DFT results

| Formula | Space group | Case | Method | Remark | Result |
|---|---|---|---|---|---|
| TaPd5 | Cmmm, orthorhombic | - | DFT-PBEsol | - | electronic DOS in a window of about ±0.2 eV centered on the Fermi energy 0.523 states/eV per atom; G_Hill 89.65 GPa; Young's modulus E in the Hill approximation 236.4 GPa; Poisson's ratio (Voigt–Reuss–Hill average) 0.318; longitudinal wave velocity of the polycrystalline aggregate 5.033 km s⁻¹; polycrystalline shear wave velocity 2.598 km s⁻¹ |
| La2NiCu3 | Pmm2 | - | DFT-PBEsol | - | room-temperature resistivity 29.8 micro-ohm cm |
| Na2CdSiS3Te | Cm, monoclinic | - | DFT-PBEsol | - | electron band mass 0.22 m_0 |
| HfNiAg | I4mm, tetragonal | - | BEEF-vdW | - | atomic volume 16.8 Å³/atom |
| Hf5BN4 | I4/m, tetragonal | - | AM05 | - | electronic DOS in a window of about ±0.2 eV centered on the Fermi energy 0.250 states/eV per atom |
| VPd2Ag | P4/mmm, tetragonal | - | DFT-r2SCAN | - | electronic DOS in a window of about ±0.2 eV centered on the Fermi energy 0.905 states/eV per atom; mean magnitude of the group velocity on the Fermi surface 3.410 10⁵ m/s; G_Hill 57.60 GPa; Young's modulus E in the Hill approximation 154.6 GPa; stiffness matrix element C11 274.7 GPa; stiffness matrix element C12 91.98 GPa |
| CaMgSbH | P4/nmm | - | LDA (VWN) | doubtful: the gap is so narrow that the bands may be inverted | electron band mass 0.34 m_0 |
| CdSnSe2 | P4/mmm, tetragonal | in the CdPbSe2 lattice | DFT-PBEsol | without LO-TO splitting | top zone-centre optical mode 111 cm^-1 |
| MgCdPbZnSe4 | I-4, tetragonal | - | DFT-PBEsol | - | bulk modulus B0 47 GPa |
| HfTi2Cu2NiAl3 | Amm2, orthorhombic | - | AM05 | - | electronic DOS in a window of about ±0.2 eV centered on the Fermi energy 0.552 states/eV per atom |
| AgHgInSe3 | Cm, monoclinic | - | PET-OMat-S (machine-learned potential) | - | bulk modulus B0 43 GPa |
| ordered SrMo0.5W0.5O3 | P-1, triclinic | - | DFT-r2SCAN | - | atomic volume 12.6 Å³/atom |